Calculated properties

V2WMo in Fm-3m was studied in r2SCAN, quasi-harmonic to first order, where its r2SCAN-calculated average linear thermal expansivity at T = 300 K equals 6.4 ×10⁻⁶ K⁻¹, its r²SCAN mean coefficient of linear thermal expansion (CLTE) between 300 and 1000 K equals 7.0 ×10⁻⁶ K⁻¹, its average Grüneisen parameter at 300 K (r2SCAN) equals 1.73 and its thermal pressure coefficient αK_T at 300 K calculated with r²SCAN equals 4.66 MPa/K.
Ca2Co3O8 in C2/m (spin-restricted) was studied in DFT-r2SCAN, where its calculated E_gap equals 0.00 eV.
Within r2SCAN+rVV10, KHg(OCN)3 in P2_1/c is found to have a calculated Eg^dir of 3.76 eV.
Within DFT-r2SCAN, a (114)-oriented Y2Zn3 surface in Immm is found to have a surface energy σ of 1.23 J/m2.
In the lab, AgAsS2 (phase not stated) shows a band gap of 2.08 eV (295 K, indirect, polarization perpendicular to crystal axis, indirect absorption edge). Within G0W0 with spin-orbit coupling, trechmannite (AgAsS2) is found to have a calculated E_gap of 2.17 eV.
Cr3NiP4 in Pm was studied in DFT-r2SCAN, where its ΔEf equals -0.50 eV per atom.
Pd13Zn3 in I4/mmm was studied in DFT-r2SCAN, where its net magnetization equals 0.00 μB per atom.
Within DFT-r2SCAN, a (010)-oriented La2Ni surface in Pnma (spin-restricted) is found to have a surface energy σ of 0.74 J/m2.
Within DFT-r2SCAN, Hf2VAl3 in R-3m is found to have a density ρ of 7.80 g/cc, an E_compound − E_competing phases of -39 meV per atom, a cohesion energy of 5.18 eV per atom and a N(EF) of 0.26 per eV per atom.
SrCoOS in P6_3mc was studied in DFT-HSE06, where its calculated E_gap equals 3.43 eV.
Ca16ON8F7 in P-1 was studied in DFT-HSE06, where its ΔEf equals -2.00 eV per atom.
Within r2SCAN+rVV10, AgMnP2S6 in C2 is found to have a maximum magnetic moment on an individual atom of 3.85 μB, a saturation magnetic polarisation Js of 0.00 T and an energy of the lowest non-ferromagnetic order relative to the ferromagnetic state of -3 meV per magnetic atom.
Na3ReN3 in P21/c was studied in DFT-r2SCAN, where its density ρ equals 4.69 g/cc, its E_compound − E_competing phases equals -14 meV per atom and its cohesion energy equals 4.06 eV per atom.
In2BiAs in I-42d was studied in r2SCAN+rVV10, where its cell volume per atom equals 32.6 Å^3/atom.
TiMoRe2 in Fm-3m was studied in DFT-r2SCAN, where its shear modulus of elasticity equals 147 GPa and its Young's modulus equals 377 GPa.
a (001)-oriented YIrCd2 surface in Cmcm was studied in DFT-r2SCAN, where its work function Φ equals 3.75 eV.
a (02-21)-oriented ErCu4Be surface in R3m was studied in DFT-r2SCAN, where its surface energy σ equals 1.74 J/m2.
a (20-1)-oriented Hf3FeSi3 surface in C2/m was studied in DFT-r2SCAN, where its surface energy σ equals 2.03 J/m2.
SrThP2 in P6_3/mmc was studied in DFT-HSE06, where its calculated Eg^dir equals 1.10 eV.
The point defect Cl_{O} in high-temperature La2WO6 was studied in the study of a defect in HSE06 (in r2SCAN's lattice), where its HSE06 donor ionization energy equals 0.90 eV and its deepest defect level from the nearest band edge (HSE06) equals 0.90 eV.
Within DFT-r2SCAN, YNiC2 in Amm2 is found to have a degree of elongation of the equilibrium particle shape of 1.08, a flatness of the minimum-surface-energy crystal shape of 1.19, a mean specific surface energy of the Wulff polyhedron of 1.564 J/m2, a formation energy of a 5-nanometer particle of -0.278 eV per atom and a sphericity of the Wulff shape of 0.89.
Within DFT-r2SCAN, Ba5Mg4Au4 in C2/m is found to have a shear modulus of elasticity of 11 GPa and a Young's modulus of 27 GPa.
Within r2SCAN+U, RbFeBP2O8(OH) in P2_1/c is found to have a ΔEf of -2.33 eV per atom.
Dy5Tl4 in P6_3/mcm was studied in DFT-r2SCAN, where its density ρ equals 10.92 g/cc, its E_compound − E_competing phases equals 12 meV per atom and its N(EF) equals 0.69 per eV per atom.
Within HSE06 with spin-orbit coupling where it matters, averaged at 300 K, over all directions, barium copper tin sulfide (BaCu2SnS4) in P3_121 is found to have a ⟨mh*⟩ (HSE06) of 1.02 mₑ.
Within DFT-r2SCAN, Zn4Al in R-3m is found to have a density ρ of 6.52 g/cc, an E_compound − E_competing phases of 27 meV per atom, a cohesion energy of 1.87 eV per atom and a N(EF) of 0.28 per eV per atom.
a (110)-oriented A15 Ti3Pd surface was studied in DFT-r2SCAN, where its surface energy σ equals 2.18 J/m2.
LuZn3N3 in P63/mmc was studied in DFT-HSE06, where its calculated E_gap equals 1.70 eV.
Within evGW0, MgP2 in Pna2_1 is found to have a calculated E_gap of 2.41 eV.
Measurements on Cu2CdSiTe4 (I-42m) find a density of 5.86 g/cm³ (stannite, 300 K, X-ray). Within r2SCAN+rVV10, stannite-type Cu2CdSiTe4 is found to have a density ρ of 5.85 g/cc, an E_compound − E_competing phases of 8 meV per atom and a cohesion energy of 3.24 eV per atom.
Within DFT-r2SCAN, the point defect H_{i} in MoAl4 in Cm is found to have a binding energy of a single interstitial H atom of 0.21 eV, a ΔV_rel(H_i) of 2.0 Å3 and a change in total magnetic moment of the cell on adding one H atom of 0.00 μB.
Sr4Al6MoO16 in I-4m2 was studied in DFT-r2SCAN, where its electron polaron level depth (E_CBM − ε_pol) equals 3.22 eV and its electron self-trapping energy equals 1.64 eV.